Calculated properties

Experimentally, undoped B2O3 (α, hexagonal, P3121) has a band gap of 9.0 eV. According to HSE06@PBE, a Vac_O (q = 0) center (site 1 of 2) in diboron trioxide-I (45-atom cell) has a calculated widest gap near the Fermi level of 6.234 eV and a calculated gap between filled and empty levels of 6.234 eV. According to PW91, Pd₃BiSbSe₂ [No. 12] (remark: doubtful: it includes the strain energy of another functional's geometry) has a formation energy of -0.36 eV/atom.